HSE06 + spin-orbit coupling predicts that CB electrons in bismuth scandium oxide (Bi$_3$ScO$_7$) (#20) has a Seebeck coefficient at 300 K (doping 1e+18 per cm³) of -202 μV/K, a Seebeck coefficient at 300 K (doping 1e+19 per cm³) of -303 μV/K, a Seebeck coefficient at 300 K (doping 1e+20 per cm³) of -167 μV/K and a Seebeck coefficient at 300 K (doping 1e+21 per cm³) of -42 μV/K.
DFT-r2SCAN gives indium gallium tungsten oxide (InGaWO$_6$) (#163) (temperature: 300 K) a frequency below which heat is carried (50%) of 55 cm-1 and a frequency below which heat is carried (90%) of 159 cm-1.
DFT-r2SCAN gives strontium scandium oxide (Sr$_3$Sc$_4$O$_9$) (#146) a refractive indices for light polarised (across c) of 1.987 and a refractive indices for light polarised (along c) of 2.033.
DFT-r2SCAN gives TaRu$_3$ intermetallic (#139) a rms displacement along one axis at 298 K (Ta) of 0.063 Å and a rms displacement along one axis at 298 K (Ru) of 0.060 Å.
r²SCAN+U predicts that MnTaO4 (P-1) has a highest phonon frequency of 827 cm-1, a highest longitudinal phonon frequency at gamma of 827 cm-1, a mean phonon frequency of 382 cm-1, a Debye temperature of the mean phonon frequency of 732 K, a widest phonon gap of 9 cm-1 and a zero point energy of 71.0 meV/atom.
r²SCAN+rVV10 predicts that lead bismuth telluride (Pb$_2$Bi$_2$Te$_5$) (#164) (temperature: 300 K) has a lattice thermal conductivity of 1.5 W/(m K), an isotopically pure lattice thermal conductivity of 1.5 W/(m K), a lattice thermal conductivity in 100 nm grains of 1.2 W/(m K), a lattice thermal diffusivity of 1.3 mm²/s, an isochoric heat capacity of 1.16 MJ/(m³ K) and a heat capacity weighted anharmonic linewidth percent of frequency of 1.6.
DFT-r2SCAN predicts that barium neodymium cobalt sulfide (BaNd$_2$CoS$_5$) (#140) (temperature: 300 K) has a cubic forces at classical thermal displacements percent of harmonic of 18, a four phonon percent of heat carrying phonons scattering of 8 and a tunnelling percent of conductivity of 15.
HSE06 + spin-orbit coupling gives CB electrons in GeAsSe (#52) a Seebeck coefficient at 300 K (doping 1e+18 per cm³) of -532 μV/K, a Seebeck coefficient at 300 K (doping 1e+19 per cm³) of -337 μV/K, a Seebeck coefficient at 300 K (doping 1e+20 per cm³) of -169 μV/K and a Seebeck coefficient at 300 K (doping 1e+21 per cm³) of -51 μV/K.